DFT results

Calculations on a shorted capacitor of wurtzite Al0.67Sc0.33N (0001) between Pt(111) electrodes (8 cation planes thick, ordered alloy with zigzag chains of the rarer cation, fcc Pt strained to fit the film, abrupt single-domain model, polarized from bottom to top, with one added H atom in the layer of cation plane 5 from the bottom, one per 55 Å², neutral cell) with r²SCAN+rVV10 (remark: not checked against measurements) yield a hydrogen insertion energy referenced to H2 at 0 K, uncorrected of 0.53 eV, a Bader electron transfer from the defect to the bottom electrode atoms of 0.14, a number of electrons donated by the defect to the top electrode's own atoms (Bader analysis) of 0.22 and a Bader charge of the added H of 0.36 e. Calculations on a shorted metal-ferroelectric-metal structure of Pca2_1 Hf0.5Zr0.5O2(001) with W(110) as top and bottom electrodes (8 cation planes thick, ordered alloy, bcc W strained to fit the film, abrupt single-domain model, polarization counted from cubic fluorite, polarized from bottom to top, with one added H atom in the bottom electrode, one per 79 Å², neutral cell) with RPBE on r²SCAN+rVV10 geometries (remark: not checked against measurements) yield a hydrogen insertion energy referenced to H2 at 0 K, uncorrected of 0.82 eV.